Q: What does DFT (PBEsol) give for TaAs2 (C2/m) (+1.6% biaxial strain in the (010) plane, other dimensions held)?
A: The ⟨d_NN⟩ is 2.628 Å, the shortest Ta–neighbor distance in the first coordination shell is 2.676 Å and the maximum distance from Ta to its first-shell neighbors is 3.373 Å.

Q: What does PBE+D3(BJ) give for InGaSSe (P6̄m2) (ε = -3% along [0001], all other strain components zero)?
A: The ⟨d_NN⟩ is 2.503 Å, the shortest S–neighbor distance in the first coordination shell is 2.401 Å and the maximum distance from S to its first-shell neighbors is 2.401 Å.

Task: estimate the rev-vdW-DF2 result for WMoO6 (P21/m) (+2.25% biaxial strain in the (001) plane, other dimensions held).
Answer: ⟨d_NN⟩ 1.793 Å, shortest W–neighbor distance in the first coordination shell 1.709 Å and maximum distance from W to its first-shell neighbors 2.130 Å

Q: What does DFT (PBEsol) give for 2H delafossite silver cobalt oxide ((0001) biaxial strain, ε_∥ = +2.25%, ε_⊥ = 0)?
A: The ⟨d_NN⟩ is 1.972 Å, the shortest Co–neighbor distance in the first coordination shell is 1.919 Å and the maximum distance from Co to its first-shell neighbors is 1.919 Å.

Q: What does DFT (PBE) give for RuWN2 (P4/mmm) (on the lattice of ZrWN2)?
A: The ⟨d_NN⟩ is 2.233 Å and the average Ru-site bond length (6 nearest neighbors) is 2.233 Å.

Task: estimate the DFT (PBE) result for Ti₄CrC₅ (R3̄m) ((0001) biaxial strain, ε_∥ = -1.5%, ε_⊥ = 0).
Answer: ⟨d_NN⟩ 2.106 Å, shortest Cr–neighbor distance in the first coordination shell 2.054 Å and maximum distance from Cr to its first-shell neighbors 2.054 Å

Q: What does DFT (PBEsol) give for Zn₂HfSnO₆ (R3) ((0001) biaxial strain, ε_∥ = +2%, ε_⊥ = 0) (remark: doubtful: the cells may differ in a second way, such as a distortion that only some of them made, so their differences needn't come from the stated change)?
A: The ⟨d_NN⟩ is 1.992 Å, the shortest Sn–neighbor distance in the first coordination shell is 2.090 Å and the maximum distance from Sn to its first-shell neighbors is 2.093 Å.

Q: What does DFT (PBEsol) give for TaNiSi2 (Pmm2) (on the lattice of HfNiSi2)?
A: The ⟨d_NN⟩ is 2.426 Å and the mean distance between the Ta site and its first-shell neighbors is 2.842 Å.

Q: What does DFT (PBEsol) give for Ta₃Mo₃Ga₂C₄ (P3m1) (fixed Ta₃Mo₃Al₂C₄ cell)?
A: The ⟨d_NN⟩ is 2.247 Å and the average Ga-site bond length (12 nearest neighbors) is 2.926 Å.

Q: What does DFT (PBEsol) give for InAl₂N₃ (I4̄m2) (fixed GaAl₂N₃ cell)?
A: The ⟨d_NN⟩ is 1.879 Å and the average In-site bond length (4 nearest neighbors) is 2.063 Å.

Q: What does DFT (PBE) give for ZrTiN2 (R-3m) (on the lattice of ZrMoN2)?
A: The ⟨d_NN⟩ is 2.210 Å and the average Ti-site bond length (6 nearest neighbors) is 2.190 Å.

Q: What does DFT (PBEsol) give for CrZr₄NbN₆ (P3̄m1) (fixed CrTi₄NbN₆ cell)?
A: The ⟨d_NN⟩ is 2.090 Å and the average Zr-site bond length (6 nearest neighbors) is 2.144 Å.

Q: What does DFT (PBEsol) give for HfMoSi (Pnma) (+6.75% shear deformation between [010] and [001])?
A: The ⟨d_NN⟩ is 2.520 Å, the shortest Hf–neighbor distance in the first coordination shell is 2.670 Å and the maximum distance from Hf to its first-shell neighbors is 3.149 Å.

Task: estimate the PBE+D3(BJ) result for CuSnO₂ (P4mm) (ε = +3% along [100], all other strain components zero).
Answer: ⟨d_NN⟩ 2.046 Å, shortest Sn–neighbor distance in the first coordination shell 2.259 Å and maximum distance from Sn to its first-shell neighbors 2.283 Å

Q: What does DFT (PBEsol) give for LuPtGa₂ (P4/mmm)?
A: The ⟨d_NN⟩ is 2.859 Å, the unit-cell edge length a is 4.044 Å, the c-axis lattice parameter is 4.246 Å and the average Ga-site bond length (12 nearest neighbors) is 2.908 Å.

Q: What does DFT (PBEsol) give for Rb₂CaHfSe₄ (C2/m) (ε = +3.6% along [100], all other strain components zero)?
A: The ⟨d_NN⟩ is 2.897 Å, the shortest Rb–neighbor distance in the first coordination shell is 3.392 Å and the maximum distance from Rb to its first-shell neighbors is 3.505 Å.

Task: estimate the DFT (PBEsol) result for NaIn₃ (Pm3̄m) (fixed NaPb₃ cell).
Answer: ⟨d_NN⟩ 3.429 Å and average In-site bond length (12 nearest neighbors) 3.429 Å

Task: estimate the DFT (PBEsol) result for ordered Ga₀.₅Al₀.₅N (R3m) (ε = +1.5% along [112̄0], all other strain components zero).
Answer: ⟨d_NN⟩ 1.910 Å, shortest Ga–neighbor distance in the first coordination shell 1.941 Å and maximum distance from Ga to its first-shell neighbors 1.962 Å

Task: estimate the DFT (PBEsol) result for Nb4VC2N3 (P-6m2) (-2.25% uniaxial strain along [11-20], other dimensions held).
Answer: ⟨d_NN⟩ 2.162 Å, shortest C–neighbor distance in the first coordination shell 2.111 Å and maximum distance from C to its first-shell neighbors 2.194 Å

Task: estimate the DFT (PBEsol) result for cadmium sulfate (Cmcm) (fixed CaSO₄ cell).
Answer: ⟨d_NN⟩ 1.631 Å and average Cd-site bond length (8 nearest neighbors) 2.445 Å

Task: estimate the DFT (PBEsol) result for Ga₃AlP₃Sb (P3m1) (fixed Ga₃AlAs₃Sb cell).
Answer: ⟨d_NN⟩ 2.463 Å and average P-site bond length (4 nearest neighbors) 2.467 Å

Q: What does DFT (PBE) give for A-type Y2O3 (P-3m1) (+1% biaxial strain in the (0001) plane, other dimensions held)?
A: The ⟨d_NN⟩ is 2.298 Å, the shortest Y–neighbor distance in the first coordination shell is 2.222 Å and the maximum distance from Y to its first-shell neighbors is 2.601 Å.

Q: What does DFT (PBE) give for In₂GaSb₃ (I4̄m2) ((001) biaxial strain, ε_∥ = +3%, ε_⊥ = 0)?
A: The ⟨d_NN⟩ is 2.852 Å, the shortest In–neighbor distance in the first coordination shell is 2.907 Å and the maximum distance from In to its first-shell neighbors is 2.910 Å.

Task: estimate the DFT (PBE) result for NbRu (P4/mmm) (+2.4% shear deformation between [110] and [001]).
Answer: ⟨d_NN⟩ 2.720 Å, shortest Ru–neighbor distance in the first coordination shell 2.720 Å and maximum distance from Ru to its first-shell neighbors 3.414 Å

Q: What does DFT-LDA give for scandium aluminate (R3c) ((0001) biaxial strain, ε_∥ = +1.6%, ε_⊥ = 0)?
A: The ⟨d_NN⟩ is 1.920 Å, the shortest O–neighbor distance in the first coordination shell is 1.884 Å and the maximum distance from O to its first-shell neighbors is 2.183 Å.

Q: What does DFT (PBEsol) give for CdMnS₂ (Cm) (ε = +2.4% along [100], all other strain components zero)?
A: The ⟨d_NN⟩ is 2.438 Å, the shortest Cd–neighbor distance in the first coordination shell is 2.541 Å and the maximum distance from Cd to its first-shell neighbors is 2.560 Å.

Q: What does DFT (PBEsol) give for ordered In₀.₅Ga₀.₅Te (I4/mcm) (ε = +2.4% along [001], all other strain components zero)?
A: The ⟨d_NN⟩ is 2.856 Å, the shortest In–neighbor distance in the first coordination shell is 3.420 Å and the maximum distance from In to its first-shell neighbors is 3.497 Å.

Task: estimate the DFT (PBEsol) result for MoGa4 (Immm) (on the lattice of CrGa4).
Answer: ⟨d_NN⟩ 2.458 Å and average Mo-site bond length (12 nearest neighbors) 2.793 Å

Q: What does DFT (PBEsol) give for BaCaMg4P4 (P2/m) (on the lattice of BaCaMg4As4)?
A: The ⟨d_NN⟩ is 2.740 Å and the average P-site bond length (4 nearest neighbors) is 2.665 Å.

Q: What does DFT (PBEsol) give for Ni₆Si₂Ge (P6̄) (fixed Pd₆Si₂Ge cell)?
A: The ⟨d_NN⟩ is 2.414 Å and the mean distance between the Ni site and its first-shell neighbors is 2.673 Å.

Q: What does DFT-LDA give for Pb₂GeSiO₈ (C2/m) (fixed Sn₂GeSiO₈ cell)?
A: The ⟨d_NN⟩ is 1.829 Å and the average Pb-site bond length (6 nearest neighbors) is 2.088 Å.

Q: What does DFT (PBE) give for Hf2TiC2N (P3m1) (on the lattice of Hf2ZrC2N)?
A: The ⟨d_NN⟩ is 2.291 Å and the average Ti-site bond length (6 nearest neighbors) is 2.281 Å.